Calculated properties

Task: estimate the WC result for ZrNbN2 (space group P-6, #174) (remark: doubtful: it includes the strain energy of another functional's geometry).
Answer: formation energy -1.7 eV per atom